Q: What does HSE give for Ir on the Mg site in tetragonal MgZnSe₂ (P4̄m2, tetragonal) (chemically ordered alloy)?
A: The minimum Ir–Se interatomic distance in charge state +2 is 2.38 Å, the off-centre displacement of the Ir atom at charge +2 is 0.02 Å, the minimum Ir–Se interatomic distance in charge state +1 is 2.42 Å, the off-centre displacement of the Ir atom at charge +1 is 0.02 Å, the minimum Ir–Se interatomic distance in charge state -1 is 2.43 Å and the off-centre displacement of the Ir atom at charge -1 is 0.41 Å.